Simulation summary

With r2SCAN, we obtain for KSe3 [C2] a theoretical band gap of 1.43 eV.
Calculations on HgHF [P4/nmm] with GAM yield a lowest zone-center optical phonon frequency (negative if imaginary) of -960.5 1/cm.
Calculations on CaVO₂ [C2/m] with PBEsol yield a length of lattice vector a of 5.416 angstrom, a b lattice parameter of 3.228 angstrom, a lattice constant c of 5.398 angstrom, a volumetric mass density of 4.615 g/cm^3, a mean nearest-neighbour distance of 2.180 angstrom and a β angle of the conventional unit cell of 110.3 deg.
With r2SCAN, we obtain for Ru₂CoAl [P4/mmm] a c12 of 115.2 GPa, a c13 of 170.7 GPa, a c33 of 341.7 GPa, a c44 of 153.3 GPa, a max. atomic spin moment ms of 2.065 μ_B and a VRH Poisson's ratio of 0.275.
With PBEsol, we obtain for AlSiO₃ [P-31m] a theoretical band gap of 5.17 eV.
Calculations on BaIrSn [P4/nmm] (at the lattice parameters of BaIrGe) with HSE06 yield a DOS within ~0.2 eV of EF of 0.531 states/eV per atom.
With PBEsol, we obtain for HgZnSSe [R3m] (+1.5% biaxial strain in the (0001) plane) (remark: without LO-TO splitting) a highest Γ-point phonon frequency of 265 1/cm.
Calculations on NaCrF₆ [Fm-3m] with BLYP (remark: doubtful: it includes the strain energy of another functional's geometry) yield a ΔHf of -2.71 eV atom⁻¹.